DFT results

At the r2SCAN+SOC + a Boltzmann size-effect model level, CsCl-type RuSi (space group Pm-3m) (averaged over orientations, single crystal with fully diffuse surfaces) (remark: not checked against measurements; its bulk resistivity comes from a calculation that missed its lab check) shows a square-wire resistivity at 295 K (5 nm wide) of 39.6 μΩ cm, a square-wire resistivity at 295 K (10 nm wide) of 22.5 μΩ cm, a square-wire resistivity at 295 K (20 nm wide) of 13.6 μΩ cm and a square-wire resistivity at 295 K (50 nm wide) of 8.16 μΩ cm.

At the transition-state theory on ωB97M-V//r2SCAN+rVV10 level, the reaction O-H* + Si(nPr)Cl3 → O-Si(nPr)Cl2* + HCl (first ligand exchange) on SiO2(101) surface (α-cristobalite) bearing 4.9 OH/nm² as single silanols (1.63 nm² cell) (remark: r2SCAN+rVV10 missed its lab check on barriers; a higher saddle may lie on the way) shows a log10 of the rate constant of crossing the barrier in s⁻¹ (from the adsorbed state, 300 °C) of 3.9 and a log10 of the rate constant of crossing the barrier in s⁻¹ (from the adsorbed state, 400 °C) of 5.0.

According to RPBE, zirconium solute at the Σ9 (114)[1-10] coincidence-site-lattice symmetric tilt boundary in bcc molybdenum (one solute atom per 0.84 nm²) (remark: the same calculation in r2SCAN missed its lab check) has a segregation energy from a substitutional site in bulk Mo (negative if bound) (most stable site) of -1.40 eV.

According to harmonic transition-state theory on r2SCAN+rVV10//rev-vdW-DF2, CH3NC(CH3)NCH2* → CH3NC(CH3)NCH* + H* on Co(0001) (remark: the same calculation in rev-vdW-DF2 missed its lab check on barriers) has a log10 of the forward rate constant in s⁻¹ (200 °C) of 11.6, a log10 of the forward rate constant in s⁻¹ (300 °C) of 11.9, a log10 of the forward rate constant in s⁻¹ (400 °C) of 12.1, a log10 of the backward rate constant in s⁻¹ (300 °C, per site at unit coverages) of 8.7 and a log10 of the reaction probability per collision from the gas (300 °C) of 0.0.

According to optB86b-vdW on r2SCAN geometries, solute Ag atoms in TiC (space group Fm-3m, cubic) (rich limits set by the pure elements or spontaneous vacancies, ignoring other compounds) (remark: the same calculation in r2SCAN missed its lab check) has an equilibrium activation energy of diffusion by C vacancies, from its most stable site (Ti-rich) of 2.93 eV and an equilibrium activation energy of diffusion by C vacancies, from its most stable site (C-rich) of 3.79 eV.

According to PBEsol + Boltzmann transport with a constant relaxation time, HfMoP (space group P-62m, hexagonal) (r2SCAN structure) (remark: the same calculation in r2SCAN missed its lab check on Hall coefficients for a constant mean free path; the mean Hall coefficient's sign depends on the scattering that is assumed; so anisotropic that a polycrystal's value can lie far from the mean) has an ordinary weak-field Hall coefficient at 295 K (negative if electron-like) (field along a) of 1.64 ×10⁻¹⁰ m³/C, an ordinary weak-field Hall coefficient at 295 K (negative if electron-like) (field along c) of -7.27 ×10⁻¹⁰ m³/C and an ordinary weak-field Hall coefficient at 295 K (negative if electron-like) (averaged over directions) of -1.33 ×10⁻¹⁰ m³/C.

According to r2SCAN+rVV10, a free-standing HfO2 slab (parent phase: polar orthorhombic Pca21, orientation: (001), cation layers: 6) (polar axis c, 1×2 cell, with 2 × (OH⁻ added on the positive face and H⁺ added on the negative face), doped with 1 Mg for Hf and 1 O vacancy per 52 Å² cell, dopants in the middle layers) (remark: not checked against measurements; the doped film is only metastable) has a mean effective coordination number of Mg of 5.6, a mean bond length of Mg of 2.097 Å, a mean Bader charge of Mg of 1.70 e, a shortest distance from Mg to O vacancy of 4.47 Å and a mean change in the bond vectors far from the dopants of 0.06 Å.

At the scalar-relativistic PBE0 level, the neon–gallium neutral-atom pair in isolation (lowest electronic state found, spin-unrestricted) (remark: unlike r2SCAN's) shows a net number of unpaired spins (0.25 Å apart) of 1.

According to optB88-vdW//rev-vdW-DF2, CpH adsorbed on Si-terminated HfSi(210) (axes b < c < a) (remark: the same calculation in rev-vdW-DF2 missed its lab check on binding energies) has a harmonic free energy of adsorption at 10 Pa (200 °C) of 0.22 eV, a harmonic free energy of adsorption at 10 Pa (300 °C) of 0.50 eV and a harmonic free energy of adsorption at 10 Pa (400 °C) of 0.77 eV.

According to collision theory for hard spheres 5 Å across, the gas-phase oxidative addition Ir(MeCp) + HI → IrH(MeCp)I (remark: not checked against measurements; no saddle was found, and the real rate may be far lower; needs a change of spin, so may be far slower; may be far slower at low pressure) has a log10 of an upper bound on the rate constant in cm³ molecule⁻¹ s⁻¹ (100 °C, singlet path, high-pressure limit) of -9.6, a log10 of an upper bound on the rate constant in cm³ molecule⁻¹ s⁻¹ (200 °C, singlet path, high-pressure limit) of -9.6, a log10 of an upper bound on the rate constant in cm³ molecule⁻¹ s⁻¹ (300 °C, singlet path, high-pressure limit) of -9.5 and a log10 of an upper bound on the rate constant in cm³ molecule⁻¹ s⁻¹ (400 °C, singlet path, high-pressure limit) of -9.5.

At the transition-state theory on r2SCAN+rVV10 level, (cyclopentadienyl)tris(dimethylamido)hafnium adsorbed on a full inhibitor layer of acetic acid (bound by AcOH → C2H3O2* + ½ H2; 6.7 per nm²), less one molecule per cell, on clean Cu(111) (1.48 nm² cell, gas at 10 Pa) (remark: not checked against measurements; with estimated vibrations) shows a log10 of the equilibrium fractional coverage by the intact molecule, ignoring reactions (250 °C) of -8.9.

According to r2SCAN+rVV10, GeCl4 adsorbed on amorphous Si2N2O with surface coverages of 1.7 nm⁻² for NH2, 3.4 nm⁻² for OH and 3.4 nm⁻² for NH (1.18 nm² cell) (remark: includes a surface proton's move; one patch of a glass that a learned potential made; the slab has a lower form) has a shortest distance from the molecule's Ge to the surface's O of 1.76 Å, a shortest distance from the molecule's Cl to the surface's H of 2.22 Å, an elongation of the molecule's most stretched Ge-Cl bond on adsorption of 15 % and a net Bader charge of the adsorbed molecule of -0.21 e.

According to PBEsol ΔSCF on r2SCAN+rVV10 geometries, a surface Al atom (bonded to 6 Ru and 2 Al, and to Si of the adsorbate; 0.2 Å above the adsorbate-free surface's top heavy atom) beside reacted SiH3(NiPr2) (split into C6H15NSi (on Al and Ru) and 2 × H (on Ru)) on clean RuAl(110) (coverage 1.00 per nm²) (remark: its lab check passed, but had no case like this; other products may be lower) has a core-level Al 2p3/2 binding-energy shift (relative to the substrate's own line) of 0.67 eV.

According to r2SCAN+rVV10, antipolar orthorhombic (Pbca) HfO2 with N on 9.38% of the anion sites and compensating vacancies on 4.69% of the O sites (stress-free, Hf32O55N6 cell) has a mean Bader charge of Hf of 2.69 e, a mean Bader charge of O of -1.37 e and a mean Bader charge of N of -1.80 e.

According to BEEF-vdW on rev-vdW-DF2 geometries, an ordered monolayer of the carboxylic acid C13H26O2 (R-COOH → RCOO* + ½ H2, R = dodecyl) on clean TiN(100) surface (remark: not checked against measurements; a small difference, which magnifies errors) has a reaction energy per added molecule (on going from 3.20 to 3.74 per nm², negative if favourable) of -3.6 eV and a reaction energy per added molecule (on going from 3.74 to 4.48 per nm², negative if favourable) of -3.0 eV.

At the r2SCAN + T-matrix and Boltzmann transport level, interstitial N in zinc-blende BP (space group F-43m, cubic) (charge +1, no free-carrier scattering, 1e20 defects/cm³) (remark: this method missed its lab check on dopants that give free carriers) shows a lattice thermal conductivity at 300 K (free paths limited by boundaries to 20 nm) of 26.5 W/(m K), a lattice thermal conductivity at 300 K (free paths limited by boundaries to 100 nm) of 57.9 W/(m K) and a lattice thermal conductivity at 300 K (free paths limited by boundaries to 1000 nm) of 102 W/(m K).